Calculated properties

When Al₆Se₅S (P3m1) (at 1 GPa) is calculated with r2SCAN+D4, the CBM effective mass is 0.46 mₑ.
We ran MS2 on Al₄CdSbAs₃Se (Pm) (+2.25% biaxial strain in the (100) plane) and found that its calculated direct gap Eg,dir is 1.272 eV.
We ran r2SCAN+D4 on C₁₀H₉IN₂O (P-1) (remark: doubtful: it includes the strain energy of another functional's geometry) and found that its E_f is -0.1 eV atom⁻¹.
We ran DD-r2SCANH on rhombohedral perovskite AlBiO₃ (-0.5% biaxial strain in the (11-20) plane) and found that its calculated direct gap Eg,dir is 4.756 eV.
When 4H-SiC (P6₃mc) (started as P63mc (form 2)) is calculated with DFT-HSE06, the calculated band gap Eg is 3.1 eV. In experiments on it, the band gap is 3.26 eV (4H, indirect).
We ran DFT (LDA) on La6GeTe3S2 (C2/m) (-1.2% uniaxial strain along [010]) and found that its near-Fermi-level density of states (DOS, window half-width ≈ 0.4 eV) is 0.426 states/eV per atom.
When HgMn₈Ta₃ (P3m1) is calculated with rev-vdW-DF2, the near-Fermi-level density of states (DOS, window half-width ≈ 0.4 eV) is 1.207 states/eV per atom, the spin polarization ratio near the Fermi energy is 1.70 % and the maximum site-projected spin moment is 0.638 μ_B.
We ran r2SCAN+rVV10 on CrCoPt6 (P4mm) (+2% biaxial strain in the (001) plane, other dimensions held) and found that its total magnetic moment per atom is 0.0 Bohr magnetons per atom.
We ran PET-OMat-S (machine-learned potential) on PdBaO₃ (P6₃/mmc) and found that its average volume per atom is 15 Å³ per atom.
When stannite Cu2HgGeS4 (I-42m) (-3% biaxial strain in the (110) plane, other dimensions held) is calculated with DFT-PBEsol, the energy relative to the unstrained structure is 21.47 meV per atom and the average in-plane normal stress (+ tensile, − compressive) is -6.290 GPa.
We ran vdW-DF3-opt1 on WHf₂S₅Te (P3m1) (remark: doubtful) and found that its near-Fermi-level density of states (DOS, window half-width ≈ 0.2 eV) is 0.286 states/eV per atom.
When ordered Pd₂In₀.₅Ga₂.₅ (Cm) is calculated with DFT-r2SCAN, the d_min(Ga–first shell) is 2.523 Å and the maximum distance from Ga to its first-shell neighbors is 3.173 Å.
We ran DFT (LDA) on WTa3S8 (P-6m2) and found that its near-Fermi-level density of states (DOS, window half-width ≈ 0.4 eV) is 0.494 states/eV per atom.
When NbSn2PtSe8 (P2/m) is calculated with MS1 (remark: doubtful: it includes the strain energy of another functional's geometry), the E_f is -0.4 eV atom⁻¹.
When Cd₂Ca₆N (Fm-3m) is calculated with DFT-PBEsol, the average volume per atom is 28 Å³ per atom.
When Tl₃AsSe₃ (R3m) is calculated with DFT-PBEsol, the length of lattice vector a is 9.785 Å, the lattice parameter c is 7.052 Å, the crystallographic density Dx is 7.880 g cm⁻³, the average distance from each atom to its closest neighbor is 2.719 Å, the d_min(Se–first shell) is 2.415 Å and the maximum distance from Se to its first-shell neighbors is 2.415 Å. Measurements on it find a = 9.8, c = 7.08 Å and a density of 7.7 g/cm³.